DFT results

* Nb3Al2C (#213), substitutional nitrogen impurity at the carbon site (NC), 1 out of 4: N12 calculated highest occupied to lowest unoccupied eigenvalue gap 0.000 eV
* La8Al2Ge (#12), (001) facet, 6.7 Å thick layer: hybrid DFT (HSE06) (remark: doubtful: it includes the strain energy of another functional's geometry) surface formation energy 0.85 J m-2
* Ta2O5 (Pmmn), Sb substituting for Ta, 25% Sb: DFT (r2SCAN) calculated largest Eg near the Fermi energy 2.049 eV, calculated highest occupied to lowest unoccupied eigenvalue gap 2.049 eV [observed: undoped Ta2O5 (phase not stated): band gap 3.9 eV]
* Sr2Zn4AlGe3 (#115), neutral interstitial boron (B_i), supercell of 30 atoms: DFT (r2SCAN) maximum host-atom displacement 0.804 Å
* BaAu2SiSe4 (#23), substitutional tin impurity at the silicon site (SnSi), 1 out of 4: DFT (LDA) calculated largest Eg near the Fermi energy 0.720 eV, calculated highest occupied to lowest unoccupied eigenvalue gap 0.720 eV
* CdSn4Se5, (001) thin film, t_film ≈ 15 Å, surface ∥ parent {100}_cubic, outermost Se → S: DFT (LDA) density of electronic states g(E) within roughly 0.2 eV on either side of the Fermi level 0.151 states/eV per atom
* MgZr4Cu (#123): MACE-MPA-0 (machine-learned potential) atomic volume 21.3 Å³/atom
* HgZn2SSe2 (#119), (100) facet, 6.0 Å thick layer: DFT (r2SCAN) electron affinity 4.11 eV
* Ru6NiAl7 (#148), substitutional germanium impurity at the aluminum site (GeAl) (next to 1 Ni and 7 Ru), 1 out of 14: hybrid DFT (HSE06) density of electronic states g(E) within roughly 0.4 eV on either side of the Fermi level 0.323 states/eV per atom
* ZnSnBi2 (I-42d), (110) surface, 6.9 Å film: DFT (r2SCAN) density of electronic states g(E) within roughly 0.2 eV on either side of the Fermi level 0.154 states/eV per atom
* CrSi4P4 (P1), Pb substituting for P (site 1 of 4), 1 in 16: DFT-PBEsol (remark: doubtful: the average over energy may be far from the value at the Fermi level itself, and can even change the other way) spin polarization around the Fermi energy -57.93 %
* Au8Ag3Ga2 (#65), neutral gold on the silver site (AuAg) (10-fold site), pure-element reservoirs, 26-atom supercell: DFT (r2SCAN) ΔEf 0.11 eV
* Ti2IrSi2 (#127): SevenNet-0 (machine-learned potential) K0 157 GPa
* CoNi2Al4 (#166): DFT-PBEsol ΔEf -0.62 eV per atom
* W2TiSi2C5 (#160): hybrid DFT (HSE06) density of electronic states g(E) within roughly 0.4 eV on either side of the Fermi level 0.280 states/eV per atom
* HfTiNi2 (#11), (100) facet, 14.2 Å thick layer: SevenNet-l3i5 (machine-learned potential) surface formation energy 1.47 J m-2
* IrO2 (Pa-3), Se substituting for O, 1 in 16: TM (remark: doubtful: it includes the strain energy of another functional's geometry) ΔE_sub 3.24 eV
* Ti6GaN, (11-20) thin film, ca. 12 Å thick, in the ordered crystal's own setting, outermost Ti sites occupied by Sn: DFT-PBEsol density of electronic states g(E) within roughly 0.2 eV on either side of the Fermi level 0.962 states/eV per atom, spin polarization around the Fermi energy 4.37 %, highest spin magnetic moment among all atomic sites 0.399 μ_B
* Ti5VAg8 (#65): DFT-PBEsol (remark: not the ground state) atomic volume 16.3 Å³/atom
* Y2Ni6B (#225), (111) facet, 13.4 Å thick layer: DFT (r2SCAN) (remark: doubtful: the average over energy may be far from the value at the Fermi level itself, and can even change the other way) density of electronic states g(E) within roughly 0.2 eV on either side of the Fermi level 0.490 states/eV per atom
* Au2GaTe3 (#9), (010) facet, 13.1 Å thick layer: DFT-PBEsol surface formation energy 0.34 J m-2
* marrite (AgPbAsS3), substitutional chlorine impurity at the sulfur site (ClS) (3-fold site), 1 out of 12: DFT (r2SCAN) (remark: doubtful) total spin magnetic moment of the cell 0.500 μ_B, highest spin magnetic moment among all atomic sites 0.125 μ_B
* LiTlSe2 (#122), (110) facet, 6.3 Å thick layer: DFT (r2SCAN) surface formation energy 0.37 J m-2
* Fr2MoOCl5 (#107), (100) facet, 10.9 Å thick layer: BEEF-vdW E_vac − E_VBM 5.71 eV